According to DFT-PBEsol, CuLaSi in #194 has a ρ(300 K) of 49.6 μΩ·cm. According to DFT-PBEsol, Al3PAs2 in I-4m2 (remark: without LO-TO splitting) has a maximum zone-center phonon frequency (no LO-TO splitting) of 423 cm^-1. According to DFT-PBEsol, MoWGe₂Si₂ in #99 has an electronic density of states near the Fermi level (within about 0.2 eV) of 0.148 states/eV per atom, a Voigt–Reuss–Hill shear modulus of 169.4 GPa, a VRH Young's modulus of 398.3 GPa, a stiffness matrix element C11 of 386.2 GPa, a stiffness matrix element C12 of 120.0 GPa and a stiffness matrix element C13 of 96.66 GPa. At the DFT-PBEsol level, Mo₂NbCN₂ in #187 shows a compression modulus of 366 GPa. According to DFT-r2SCAN, Nb₂ZrHfN₄ in #187 (on the lattice of HfTaNb2N4) has a computed band gap Eg of 0.00 eV. At the DFT (LDA) level, Sr3PbTe4 in Pm-3m (remark: doubtful: it includes the strain energy of another functional's geometry) shows an E_mix (ref. SrTe and PbTe, both Fm3̄m) of 20.80 meV atom⁻¹. According to DFT-PBEsol, In₂Bi in #225 (remark: without LO-TO splitting) has a maximum zone-center phonon frequency (no LO-TO splitting) of 91 cm^-1. At the DFT-PBEsol level, VZrN in #129 shows an electronic density of states near the Fermi level (within about 0.2 eV) of 0.435 states/eV per atom, a Voigt–Reuss–Hill shear modulus of 140.4 GPa, a VRH Young's modulus of 350.9 GPa, a stiffness matrix element C11 of 398.3 GPa, a stiffness matrix element C12 of 180.3 GPa and a stiffness matrix element C13 of 124.7 GPa. According to DFT-r2SCAN, NbZrC in #160 has an enthalpy of formation of -0.63 eV per atom. At the DFT-PBEsol level, calcite-type CdCO₃ shows a directionally averaged lattice thermal conductivity κL at 300 K of 4.362 W/m-K, a κL (⊥ c, 300 K) of 4.511 W/m-K, a c-axis κ_lat at 300 K of 4.063 W/m-K and a mean phonon thermal conductivity κph at 300 K, excluding phonon-isotope scattering of 4.402 W/m-K. At the Tersoff (force field) level, zincblende GaAs in #216 (+3% uniaxial strain along [001]) shows a strain-induced change in total energy of 6.192 meV atom⁻¹ and a uniaxial normal stress (compression negative) of 2.977 GPa. According to DFT-PBE, AlB₂N₂P in #156 (-3% biaxial strain in the (0001) plane, other dimensions held) has a computed band gap Eg of 0.00 eV.